| crystal | method | remark | work of separation per unit area [J/m²] |
|---|---|---|---|
| La (110) (Fm-3m) deposited on Sr2PdO3 (001) (Immm) | r2SCAN+rVV10 | this method failed a lab check: work of separation | 1.61 |